{"compound": "C2H5NO2", "space_group": "No. 1", "system": "P = 4 GPa", "method": "revM06", "remark": "doubtful: it includes the strain energy of another functional's geometry", "enthalpy relative to the P31 structure [meV/atom]": 3.31}